Computed values

At the MACE-MPA-0 (machine-learned potential) level, Ba2LuRuO6 (Fm-3m) (started as P-1) (remark: not the ground state) shows a total energy with respect to the Fm-3m structure of 0.00 meV per atom.
According to PET-OMat-S (machine-learned potential), ZnPd2In (P63/mmc) has a total energy with respect to the Fm-3m structure of 134.9 meV per atom.
At the LAK level, Sr2MnNbO6 (I4/m) (remark: doubtful: it includes the strain energy of another functional's geometry) shows a total energy with respect to the Fm-3m structure of -21.81 meV per atom.
At the r2SCAN meta-GGA level, Ba2BiTaO6 (C2/m) (remark: doubtful: it includes the strain energy of another functional's geometry) shows a total energy with respect to the Fm-3m structure of -14.49 meV per atom.
According to SevenNet-0 (machine-learned potential), AuPF6 (F-43m) has a total energy with respect to the Fm-3m structure of -14.71 meV per atom.
At the DFT (PBEsol) level, cesium hexachlorostannate(IV) (Cs2SnCl6) (I4/mmm) (initial symmetry P4/mnc) shows a total energy with respect to the Fm-3m structure of 0.04 meV per atom.
According to LAK, FeCo7 (Pmmm) (remark: doubtful: it includes the strain energy of another functional's geometry) has a total energy with respect to the Fm-3m structure of 7.35 meV per atom.
At the RPA@r²SCAN level, AgPd2Zn (Fm-3m) (initial symmetry I4/mmm) shows a total energy with respect to the Fm-3m structure of -0.53 meV per atom.